Formula & Space group & Case & Method & Result \\
\hline
monoclinic ordered Cd$_{0.5}$Hg$_{0.5}$S$_{0.75}$Se$_{0.25}$ & Pm & (010) biaxial strain, ε = -1.5% & TASK & calculated band gap E$_g$ 1.22 eV \\
tetragonal Ta$_2$Ti$_2$WRu$_3$ & P4mm & - & DFT-PBEsol & D(E) averaged from about 0.2 eV below to about 0.2 eV above E$_F$ 0.488 states/eV per atom; modulus of rigidity (Hill average) 92.05 GPa; VRH Young's modulus 245.2 GPa; elastic stiffness c11 382.1 GPa; elastic stiffness c12 191.8 GPa; elastic stiffness c13 156.2 GPa \\
trigonal TaSi$_5$CGe$_5$ & P3m1 & - & DFT-HSE06 & D(E) averaged from about 0.4 eV below to about 0.4 eV above E$_F$ 0.293 states/eV per atom \\
FeRh2Zn & P4/mmm & - & WC & net magnetization 1.10 μ_B/atom \\